## MoOCl4(a) → MoCl4(a) + O(a) on the Mo(110) surface with a preadsorbed hydrogen density of 5.3 atoms/nm², 1.12 nm² cell
harmonic transition-state theory on r2SCAN+rVV10//rev-vdW-DF2 results
remark: the same calculation in rev-vdW-DF2 missed its lab check on clean surfaces' barriers; the saddle has no imaginary mode on a rigid slab; may be too fast, as any rise to the separated fragments isn't counted
log10 of the reaction probability per collision from the gas (300 °C, if the layer doesn't block it): 0.0

## reaction Ru(EtCp)2* → Ru(EtCp)* + (EtCp)* on Ru(0001) precovered with 5.0 H per nm², 1.59 nm² cell
harmonic transition-state theory on RPBE//rev-vdW-DF2 results
remark: the search may have missed a lower arrangement of the layer; a lower path, on which other bonds change too, may exist; the path may rise further; only an estimate, as no saddle converged; may be too fast, as any rise to the separated fragments isn't counted
log10 of the reaction probability per collision from the gas (300 °C, if the layer doesn't block it): -26.6